Computed values

We ran HSE03 on tetragonal Co4 Ge1 Sc5 (P4/mmm, no. 123) and found that its computed band gap E$_g$ is 0.00 eV. We ran PBEsol on rhombohedral Al1 As6 Ga6 Sb1 (R3m, no. 160) and found that its computed band gap E$_g$ is 0.00 eV. When orthorhombic S2 Sn3 Te1 (Immm, no. 71) (in the unit cell of Pb$_3$S$_2$Te) is calculated with PBEsol, the computed band gap E$_g$ is 0.00 eV. When rhombohedral Bi3 K1 Mg4 (R$\bar{3}$m, no. 166) is calculated with HSEsol, the computed band gap E$_g$ is 0.44 eV. When Hf3Te2 (I4/mmm) (-1.2% biaxial strain in the (001) plane) is calculated with HSE06+D3(BJ), the computed band gap E$_g$ is 0.00 eV. When triclinic C$_{22}$H$_{18}$Cl$_2$N$_2$Pd (P$\bar{1}$, no. 2) (pressure: 4 GPa) is calculated with HSE06+D3(BJ), the computed band gap E$_g$ is 3.58 eV. We ran revTPSS on Ni5CuAl4 (P4/mmm) and found that its computed band gap E$_g$ is 0.00 eV. When monoclinic Hf1 Se1 Ta1 Te3 (Pm, no. 6) (under biaxial strain of +2% in the (001) plane) is calculated with LDA, the computed band gap E$_g$ is 0.00 eV. In the lab, unstrained TiO2 (phase not stated) shows a band gap of 3.0 eV (298 K). When ramsdellite TiO2 (Pnma) (+2% biaxial strain in the (100) plane) is calculated with HSE06, the computed band gap E$_g$ is 4.06 eV. When triclinic Mg3 S5 Se1 Zn3 (P1, no. 1) is calculated with HSEsol, the computed band gap E$_g$ is 3.61 eV. When triclinic C$_{10}$H$_8$Cl$_2$F$_2$N$_2$Pt (P$\bar{1}$, no. 2) is calculated with HSE06+D3(BJ), the computed band gap E$_g$ is 3.72 eV. We ran LDA on monoclinic Ag2 Au2 Pt1 (Cm, no. 8) and found that its computed band gap E$_g$ is 0.00 eV. When rhombohedral Fe3 Mo1 Nb2 (R$\bar{3}$m, no. 166) is calculated with HSE06, the computed band gap E$_g$ is 0.00 eV. When trigonal Hf1 S7 Sn3 Te1 (P3m1, no. 156) is calculated with HSE06, the computed band gap E$_g$ is 0.00 eV. When monoclinic Ag3 O1 P1 S3 (Cm, no. 8) (in the unit cell of Ag$_3$POSe$_3$) is calculated with HSE06, the computed band gap E$_g$ is 2.19 eV. When NaRhS2 (P-3m1) is calculated with LDA, the computed band gap E$_g$ is 0.83 eV. We ran WC on orthorhombic C1 Li1 N1 (Pnma, no. 62) and found that its computed band gap E$_g$ is 5.70 eV. When TiHf2VO8 (C222) (+1% biaxial strain in the (100) plane) is calculated with OFR2, the computed band gap E$_g$ is 0.00 eV. When orthorhombic Cu1 Ir1 Mo4 Ta1 W1 (Pmm2, no. 25) (+3% (010) biaxial strain, out-of-plane dimension fixed) is calculated with HISS, the computed band gap E$_g$ is 0.00 eV. When Sn3HfS3Se5 (P3m1) (-2% biaxial strain in the (0001) plane) is calculated with HSE06, the computed band gap E$_g$ is 1.04 eV. When tetragonal Ir3 Mn2 Zn1 (P4/mmm, no. 123) is calculated with WC (remark: not the ground state), the computed band gap E$_g$ is 0.00 eV. When a two-dimensional crystal of Np1 O5 S1 is calculated with HSE06, the computed band gap E$_g$ is 3.09 eV. When monoclinic Hf1 O8 Ti2 Zr1 (Cm, no. 8) is calculated with r2SCAN+rVV10, the computed band gap E$_g$ is 3.14 eV. We ran PBEsol on cubic Ir1 Mn1 Sn1 Zr1 (F$\bar{4}$3m, no. 216) (in the unit cell of TiMnIrSn) and found that its computed band gap E$_g$ is 0.24 eV.